Ca$_{10}$F$_{16}$Se$_3$ (space group Pmm2)
functional: r2SCAN meta-GGA
bulk modulus B$_0$: 73 GPa

K3NaO (space group Pm-3m)
functional: r2SCAN meta-GGA
bulk modulus B$_0$: 13 GPa

Ba$_2$KP (space group R$\bar{3}$m)
functional: r2SCAN meta-GGA
bulk modulus B$_0$: 9 GPa

Ba$_2$CsPd$_2$Si$_{15}$ (space group R3)
functional: r2SCAN meta-GGA
bulk modulus B$_0$: 78 GPa

Cu$_2$S$_4$W (space group P$\bar{4}$2c)
functional: r2SCAN+rVV10
bulk modulus B$_0$: 32 GPa

Cl$_2$Cu (space group Pnma)
functional: r2SCAN+rVV10
bulk modulus B$_0$: 25 GPa

Ba$_3$In$_2$Lu$_2$O$_9$ (space group R3)
functional: r2SCAN meta-GGA
bulk modulus B$_0$: 120 GPa

In$_2$MgN$_4$Sn (space group Pmn2$_1$)
functional: r2SCAN meta-GGA
bulk modulus B$_0$: 136 GPa

F$_2$Mo$_3$O$_7$ (space group Amm2)
functional: r2SCAN meta-GGA
bulk modulus B$_0$: 187 GPa

low quartz (O$_2$Si)
functional: r2SCAN meta-GGA
bulk modulus B$_0$: 38 GPa
experimental value: bulk modulus 38 GPa (trigonal, polycrystal, 293 K)

CdIn (space group I4$_1$/a)
functional: r2SCAN meta-GGA
bulk modulus B$_0$: 43 GPa

DyHS (space group P$\bar{6}$m2)
functional: r2SCAN+rVV10
bulk modulus B$_0$: 105 GPa

Bi2GaAsTe6 (space group R3)
functional: r2SCAN+rVV10
bulk modulus B$_0$: 24 GPa

Bi$_2$Se$_5$Sn$_2$ (space group P$\bar{3}$m1)
functional: r2SCAN meta-GGA
bulk modulus B$_0$: 27 GPa

ClMoN (space group Pmmn)
functional: r2SCAN meta-GGA
bulk modulus B$_0$: 45 GPa

Ga$_3$N$_4$Zn$_2$ (space group Pbam)
functional: r2SCAN meta-GGA
bulk modulus B$_0$: 156 GPa

HfO$_{50}$W$_{24}$ (space group P3)
functional: r2SCAN meta-GGA
bulk modulus B$_0$: 248 GPa

CrF$_6$Ga (space group R$\bar{3}$)
functional: r2SCAN+U
bulk modulus B$_0$: 43 GPa

AsMg$_2$Rh (space group P6$_3$/mmc)
functional: r2SCAN meta-GGA
bulk modulus B$_0$: 95 GPa

CdGa$_2$N$_4$Sn (space group Pmn2$_1$)
functional: r2SCAN meta-GGA
bulk modulus B$_0$: 162 GPa

CN$_3$Th$_4$ (space group Pm$\bar{3}$m)
functional: r2SCAN meta-GGA
bulk modulus B$_0$: 177 GPa

Al$_4$CrFe (space group P1)
functional: r2SCAN meta-GGA
bulk modulus B$_0$: 106 GPa

Ga$_2$HgTe$_2$ (space group P$\bar{3}$m1)
functional: r2SCAN+rVV10
bulk modulus B$_0$: 24 GPa

TeSe (space group P1)
functional: r2SCAN+rVV10
bulk modulus B$_0$: 23 GPa

CSi (space group P$\bar{3}$m1)
functional: r2SCAN meta-GGA
bulk modulus B$_0$: 221 GPa
experimental value: CSi (3C, F-43m): bulk modulus 227 GPa (Raman)

AsAu$_2$SbTe$_2$ (space group P1)
functional: r2SCAN+rVV10
bulk modulus B$_0$: 35 GPa

Ruddlesden-Popper Ba$_2$O$_4$Sn (space group I4/mmm)
functional: r2SCAN meta-GGA
bulk modulus B$_0$: 110 GPa

Sb$_4$Ta$_5$ (space group I4/m)
functional: r2SCAN meta-GGA
bulk modulus B$_0$: 111 GPa

Br$_4$H$_4$IIn$_4$N (space group P2$_1$/m)
functional: r2SCAN+rVV10
bulk modulus B$_0$: 17 GPa

AlC$_3$Nb$_2$W$_2$ (space group P6$_3$/mmc)
functional: r2SCAN meta-GGA
bulk modulus B$_0$: 252 GPa

BrCl$_3$Na$_2$Sn (space group Imm2)
functional: r2SCAN meta-GGA
bulk modulus B$_0$: 18 GPa

Al2Ge2O7 (space group C2/c)
functional: r2SCAN meta-GGA
bulk modulus B$_0$: 121 GPa